First-principles data

Calculations on a two-dimensional structure of W4SeS7 with LDA (remark: doubtful) yield an EA of 4.07 eV. With PBEsol, we obtain for a (11-20)-oriented surface of CdGePAs in R3m, no. 160 (film 4.1 angstroms in thickness) an EA of 4.38 eV. With r2SCAN+D3(BJ), we obtain for a (100)-oriented surface of TiZrO4 in Pmma, no. 51 (film 9.7 angstroms in thickness) an EA of 4.05 eV. Calculations on a two-dimensional structure of AlScSe3 in P3m1, no. 156 (1 layer thick) with HSEsol (remark: doubtful) yield an EA of 3.07 eV. Calculations on a (11-20)-oriented surface of Zn2MgS3 in P3m1, no. 156 (film 7.7 angstroms in thickness) with HSE06 yield an EA of 2.96 eV. Calculations on a (001) surface slab of CsI (~12 Å thick, outermost Cs replaced by Ag) with PBE+D3 yield an EA of 5.57 eV. Calculations on a (11-20)-oriented surface of AlInP2 in P3m1, no. 156 (film 4.0 angstroms in thickness) with PBE yield an EA of 3.68 eV. With PBE+D3(BJ), we obtain for a two-dimensional structure of MoSSe in Pm, no. 6 (2L) (remark: doubtful) an EA of 4.31 eV.